{"compound": "SrNiSi2", "space_group": "R3m", "method": "DFT-PBEsol", "elastic constant C13 [GPa]": 43.84, "elastic constant C33 [GPa]": 110.7, "elastic constant C44 [GPa]": 39.71, "Drude plasma energy (mean over directions) [eV]": 3.639, "Drude plasma energy (in the basal plane) [eV]": 4.082, "Drude plasma energy (along c) [eV]": 2.531}